Formula	Case	Theory	Remark	Result
Al-for-Ru substitution at the coincidence-type interphase boundary between (110)-oriented RuAl and (0001)-oriented Ti	most stable site, one antisite atom per 1.26 nm², matched at 10:18 surface cells, rotated by 5.3°, Ti strained by -2.2% and -4.2%	r2SCAN meta-GGA	an idealized interface, with no sites tried inside the Ti; a lower structure may exist; a lower, rearranged form isn't counted	d_min(Al-Al) from the antisite atom 2.69 Å; minimum Al-Ru distance from the antisite atom 2.80 Å; Bader partial charge of the Al antisite defect atom 0.90 e; volume of the Voronoi cell centred on the Al antisite atom 14.4 Å3
Ru-site Al at the commensurate RuAl(110)/3C-SiC(111) heterointerface, Si-terminated on the SiC side	ground-state site, one antisite per 1.64 nm² of interface, 13:20 surface-cell match, rotation angle 16.1°, SiC under 0.8% and -1.3% in-plane strain	r2SCAN meta-GGA	an idealized interface, with no sites tried inside the SiC; the host has moments that may be an artifact	d_min(Al-Al) from the antisite atom 2.59 Å; minimum Al-Ru distance from the antisite atom 2.62 Å; minimum Al-Si distance from the antisite atom 2.70 Å; minimum Al-C distance from the antisite atom 3.34 Å; Bader partial charge of the Al antisite defect atom 1.45 e; Al-antisite magnetic moment (Hirshfeld) 0.00 Bohr magnetons